Q: What does r²SCAN+rVV10 with HSE06 band edges give for In on Cd's site in Mg3CdTe4 (P-43m) (in the growth that favours it most)?
A: The E_f(q = +1, EF = E_VBM) is -1.18 eV and the E_f(q = -1, EF = E_VBM) is 3.21 eV.

Q: What does r²SCAN+rVV10 with HSE06 band edges give for Mg vacancy in Mg2Ga2SeS4 (P-3m1) (in the growth that favours it most)?
A: The E_f(q = +2, EF = E_VBM) is 1.44 eV, the E_f(q = +1, EF = E_VBM) is 2.29 eV, the E_f(q = 0, EF = E_VBM) is 1.97 eV, the E_f(q = -1, EF = E_VBM) is 2.36 eV and the E_f(q = -2, EF = E_VBM) is 2.80 eV.